Computed values

r2SCAN predicts that Na2Al2Si3O10 (#2) has a formation energy from the elements of -2.92 eV atom⁻¹. When Na2Al2Si3O10 (phase not stated) is measured, the formation enthalpy is -1242 kcal/mol (298 K).
r2SCAN+U+rVV10 gives Ca2FeO3I (P4/nmm) a formation energy from the elements of -2.44 eV atom⁻¹.